First-principles data

crystal & case & theory & remark & ionization rate constant K_iz for Maxwellian electrons at T_e = 2 eV [m³/s] & ionization rate constant K_iz for Maxwellian electrons at T_e = 3 eV [m³/s] & ionization rate constant K_iz for Maxwellian electrons at T_e = 5 eV [m³/s] & ionization rate constant K_iz for Maxwellian electrons at T_e = 10 eV [m³/s] \\
\hline
gaseous Hf(OiPr)3 & name: triisopropoxohafnium & binary-encounter-Bethe (BEB) theory on Hartree-Fock orbitals with an ωB97M-V threshold & not checked against measurements; Hartree-Fock's electronic state may differ from DFT's & 1.5e-15 & 7.6e-15 & 4.1e-14 & 2.1e-13 \\
gaseous MoF5(NCO) & name: pentafluoro(isocyanato)molybdenum & binary-encounter-Bethe (BEB) theory on Hartree-Fock orbitals with an ωB97M-V threshold & not checked against measurements; Hartree-Fock's electronic state may differ from DFT's & 4.2e-17 & 5.3e-16 & 5.4e-15 & 4.3e-14 \\
gaseous Sn(NH2) & name: amidotin & binary-encounter-Bethe (BEB) theory on Hartree-Fock orbitals with an ωB97M-V threshold & not checked against measurements & 1.3e-15 & 5.8e-15 & 2.3e-14 & 7.8e-14 \\
gaseous ZnMe(OSiH3) & name: methyl(siloxo)zinc & binary-encounter-Bethe (BEB) theory on Hartree-Fock orbitals with an ωB97M-V threshold & not checked against measurements & 1.9e-16 & 1.8e-15 & 1.3e-14 & 7.1e-14 \\
gaseous HfCl4(NMe3) & name: tetrachloro(trimethylamine)hafnium & binary-encounter-Bethe (BEB) theory on Hartree-Fock orbitals with an ωB97M-V threshold & not checked against measurements; Hartree-Fock's electronic state may differ from DFT's & 3.6e-16 & 3.7e-15 & 2.9e-14 & 1.7e-13 \\
gaseous AcOMe & name: methyl acetate & binary-encounter-Bethe (BEB) theory on Hartree-Fock orbitals with an ωB97M-V threshold & not checked against measurements & 9.3e-17 & 9.6e-16 & 8e-15 & 5.2e-14 \\
gaseous LuI3 & name: lutetium triiodide & binary-encounter-Bethe (BEB) theory on Hartree-Fock orbitals with an ωB97M-V threshold & not checked against measurements; Hartree-Fock's electronic state may differ from DFT's & 8.9e-16 & 6.8e-15 & 3.9e-14 & 1.7e-13 \\
gaseous ZnCl2(NHMe2) & name: dichloro(dimethylamine)zinc & binary-encounter-Bethe (BEB) theory on Hartree-Fock orbitals with an ωB97M-V threshold & not checked against measurements & 4e-16 & 3.4e-15 & 2.2e-14 & 1.1e-13 \\
gaseous GeH(SiH3) & name: hydrido(silyl)germanium & binary-encounter-Bethe (BEB) theory on Hartree-Fock orbitals with an ωB97M-V threshold & not checked against measurements & 5.7e-16 & 3.7e-15 & 1.9e-14 & 8.3e-14 \\
gaseous RuCpCl(CO) & name: carbonylchloro(cyclopentadienyl)ruthenium & binary-encounter-Bethe (BEB) theory on Hartree-Fock orbitals with an ωB97M-V threshold & not checked against measurements; Hartree-Fock's electronic state may differ from DFT's & 6.6e-16 & 4.7e-15 & 2.8e-14 & 1.4e-13 \\
gaseous SnH2Cl & name: chlorodihydridotin & binary-encounter-Bethe (BEB) theory on Hartree-Fock orbitals with an ωB97M-V threshold & not checked against measurements & 3.2e-16 & 2.3e-15 & 1.4e-14 & 6.6e-14 \\
gaseous La(iPr-fmd) & name: (N,N'-diisopropylformamidinato)lanthanum & binary-encounter-Bethe (BEB) theory on Hartree-Fock orbitals with an ωB97M-V threshold & not checked against measurements; Hartree-Fock's electronic state may differ from DFT's; a ground state's spin is unsure & 1.2e-14 & 3.6e-14 & 1e-13 & 3e-13 \\